DFT results

According to PBEsol, Ga_{Ge} (site 8 of 9) in Ge9C (R3m, no. 160) (sublattice concentration 1/36) has a density of states N(E) averaged over approximately E_F ± 0.4 eV of 0.119 states/eV per atom. According to r2SCAN+SOC, Sc_{Y} (next to 3 As and 3 Te) in Y3AsTe2 (P-3m1, no. 164) (sublattice concentration 1/12) has a density of states N(E) averaged over approximately E_F ± 0.4 eV of 0.491 states/eV per atom. At the HSE06 level, Co substituting for Fe in Y2FeZnC (P4/mmm) (1 in 6) shows a density of states N(E) averaged over approximately E_F ± 0.4 eV of 0.307 states/eV per atom. At the r²SCAN level, a neutral Al vacancy in CaPtZnAl2 (I4mm) (25-atom cell) shows a density of states N(E) averaged over approximately E_F ± 0.4 eV of 0.458 states/eV per atom. According to r²SCAN, neutral Zn_{Ca} (9-fold site) in Ca3Ni2Zn2Sb4 (P-3m1, no. 164) (33-atom simulation cell) has a density of states N(E) averaged over approximately E_F ± 0.4 eV of 0.484 states/eV per atom. At the r2SCAN+SOC level, Te_{P} in Ti2PBi (P63/mmc, no. 194) (sublattice concentration 1/8) shows a density of states N(E) averaged over approximately E_F ± 0.4 eV of 0.503 states/eV per atom. According to HSE06, neutral V_{Mg} (site 3 of 4) in Ca3Mg7Ag4 (C2/m, no. 12) (42-atom simulation cell) has a density of states N(E) averaged over approximately E_F ± 0.4 eV of 0.439 states/eV per atom. At the PBEsol+SOC level, Rh2CoAl4 (P4/mmm) shows a density of states N(E) averaged over approximately E_F ± 0.4 eV of 0.468 states/eV per atom. According to TM, VMo3 (Fm-3m) has a density of states N(E) averaged over approximately E_F ± 0.4 eV of 0.545 states/eV per atom. According to HSE06, neutral Xe_{i} in YRhAu2 (I-4m2, no. 119) (32-atom simulation cell) (remark: doubtful: a label or description may not fit the structure that was computed) has a density of states N(E) averaged over approximately E_F ± 0.4 eV of 0.293 states/eV per atom. At the r²SCAN level, neutral V_{In} (site 1 of 2) in ZrIn3 (I4/mmm, no. 139) (36-atom simulation cell) shows a density of states N(E) averaged over approximately E_F ± 0.4 eV of 0.454 states/eV per atom. According to SOGGA, neutral Al_{Ag} in Ag2CuAl2 (R-3m, no. 166) (35-atom simulation cell) has a density of states N(E) averaged over approximately E_F ± 0.4 eV of 0.309 states/eV per atom.